1. KIrS$_{2}$ (11$\bar{2}$0) surface in R3m, 16.6 Å thin film: r²SCAN electron affinity 2.77 eV